Q: What does PBE0-D3(BJ) on r2SCAN+rVV10 geometries give for one NH3 molecule in amorphous GeSe2 (at one cell's bottleneck, centred 2.15 Å from the nearest atom of the undisturbed glass, closest contact H to Se 2.62 Å) (remark: not checked against measurements; a learned potential made the glass; one of the path's saddles is unconfirmed, so the barrier may be too low; a lower path may be missing)?
A: The activation energy of permeability (peak of the lowest-barrier path across the glass, gas-phase reference) is 0.31 eV and the ETS − E_min for diffusion (TS: highest point of the easiest path through the glass, min: lowest-energy site) is 1.53 eV.